Calculated properties

| Crystal | Space group | Method | Result |
|---|---|---|---|
| rhombohedral GdCr3(BO3)4 | - | r²SCAN+U | square root of the per-axis mean-square displacement (MSD) of Gd at 0 K 0.033 angstrom; square root of the per-axis mean-square displacement (MSD) of Cr at 0 K 0.035 angstrom; square root of the per-axis mean-square displacement (MSD) of B at 0 K 0.050 angstrom; square root of the per-axis mean-square displacement (MSD) of O at 0 K 0.054 angstrom |
| tetragonal TiTaO4 | I4_1md | r²SCAN+U | square root of the per-axis mean-square displacement (MSD) of Ti at 0 K 0.039 angstrom; square root of the per-axis mean-square displacement (MSD) of Ta at 0 K 0.028 angstrom; square root of the per-axis mean-square displacement (MSD) of O at 0 K 0.054 angstrom |
| orthorhombic FeAl6 | Cmcm | r2SCAN | square root of the per-axis mean-square displacement (MSD) of Fe at 0 K 0.038 angstrom; square root of the per-axis mean-square displacement (MSD) of Al at 0 K 0.054 angstrom |
| hexagonal Sr7H12Cl2 | P-6 | r2SCAN | square root of the per-axis mean-square displacement (MSD) of Sr at 0 K 0.043 angstrom; square root of the per-axis mean-square displacement (MSD) of H at 0 K 0.146 angstrom; square root of the per-axis mean-square displacement (MSD) of Cl at 0 K 0.059 angstrom |
| LiH2PO3 | Pna21 | r2SCAN | square root of the per-axis mean-square displacement (MSD) of Li at 0 K 0.084 angstrom; square root of the per-axis mean-square displacement (MSD) of H at 0 K 0.131 angstrom; square root of the per-axis mean-square displacement (MSD) of P at 0 K 0.051 angstrom; square root of the per-axis mean-square displacement (MSD) of O at 0 K 0.069 angstrom |
| trigonal AgZnFeF6 | P-31c | r²SCAN+U | square root of the per-axis mean-square displacement (MSD) of Ag at 0 K 0.048 angstrom; square root of the per-axis mean-square displacement (MSD) of Zn at 0 K 0.048 angstrom; square root of the per-axis mean-square displacement (MSD) of Fe at 0 K 0.045 angstrom; square root of the per-axis mean-square displacement (MSD) of F at 0 K 0.068 angstrom |
| W3Mn3C | Fd-3m | r2SCAN | square root of the per-axis mean-square displacement (MSD) of W at 0 K 0.028 angstrom; square root of the per-axis mean-square displacement (MSD) of Mn at 0 K 0.038 angstrom; square root of the per-axis mean-square displacement (MSD) of C at 0 K 0.049 angstrom |
| monoclinic TaAs2 | C2/m | r2SCAN | square root of the per-axis mean-square displacement (MSD) of Ta at 0 K 0.026 angstrom; square root of the per-axis mean-square displacement (MSD) of As at 0 K 0.036 angstrom |
| Chevrel-phase SrMo6S8 | - | r2SCAN | square root of the per-axis mean-square displacement (MSD) of Sr at 0 K 0.051 angstrom; square root of the per-axis mean-square displacement (MSD) of Mo at 0 K 0.035 angstrom; square root of the per-axis mean-square displacement (MSD) of S at 0 K 0.051 angstrom |
| cubic Ag3Sn2Ge3P6 | I-43m | r2SCAN | square root of the per-axis mean-square displacement (MSD) of Ag at 0 K 0.047 angstrom; square root of the per-axis mean-square displacement (MSD) of Sn at 0 K 0.039 angstrom; square root of the per-axis mean-square displacement (MSD) of Ge at 0 K 0.040 angstrom; square root of the per-axis mean-square displacement (MSD) of P at 0 K 0.048 angstrom |
| tetragonal DyCu4Al8 | I4/mmm | r2SCAN | square root of the per-axis mean-square displacement (MSD) of Dy at 0 K 0.032 angstrom; square root of the per-axis mean-square displacement (MSD) of Cu at 0 K 0.044 angstrom; square root of the per-axis mean-square displacement (MSD) of Al at 0 K 0.052 angstrom |
| orthorhombic GaRhSe3 | Pnma | r²SCAN+rVV10 | square root of the per-axis mean-square displacement (MSD) of Ga at 0 K 0.044 angstrom; square root of the per-axis mean-square displacement (MSD) of Rh at 0 K 0.034 angstrom; square root of the per-axis mean-square displacement (MSD) of Se at 0 K 0.041 angstrom |
| Ge4Se3S | P-1 | r²SCAN+rVV10 | square root of the per-axis mean-square displacement (MSD) of Ge at 0 K 0.049 angstrom; square root of the per-axis mean-square displacement (MSD) of Se at 0 K 0.046 angstrom; square root of the per-axis mean-square displacement (MSD) of S at 0 K 0.056 angstrom |
| eta2-CuAl | - | r2SCAN | square root of the per-axis mean-square displacement (MSD) of Cu at 0 K 0.042 angstrom; square root of the per-axis mean-square displacement (MSD) of Al at 0 K 0.053 angstrom |
| AgIn3P2Te2 | P-4m2 | r²SCAN+rVV10 | square root of the per-axis mean-square displacement (MSD) of Ag at 0 K 0.056 angstrom; square root of the per-axis mean-square displacement (MSD) of In at 0 K 0.042 angstrom; square root of the per-axis mean-square displacement (MSD) of P at 0 K 0.050 angstrom; square root of the per-axis mean-square displacement (MSD) of Te at 0 K 0.043 angstrom |
| tetragonal V4Co5Sb5 | I-4 | r2SCAN | square root of the per-axis mean-square displacement (MSD) of V at 0 K 0.039 angstrom; square root of the per-axis mean-square displacement (MSD) of Co at 0 K 0.037 angstrom; square root of the per-axis mean-square displacement (MSD) of Sb at 0 K 0.032 angstrom |